First-principles data

* non-crystalline InGaZnO4 formed by cooling at 270 kelvin per picosecond, Zn atom (with a share of the trapped electrons; neighbours O at 1.98, 2.17 and 2.20 Å; nearest metal In at 2.58 Å; 1.57 Å from the defect) at an O vacancy holding one H (charge -1; as H on metal; the missing O was bonded to 1 In, 1 Ga and 1 Zn; nearest metals Zn at 1.6 Å, In at 2.0 Å, Ga at 2.5 Å, Zn at 3.1 Å and Zn at 3.5 Å): r2SCAN (remark: such values missed their lab check; a learned potential made the glass; it may ionize in a larger cell; metals trap two of the electrons, and in HSE06 such forms are almost never as stable as charge +1; includes a lasting rearrangement of the glass) nuclear quadrupole coupling constant C_Q of ⁶⁷Zn -25.5 MHz, quadrupolar asymmetry 0.53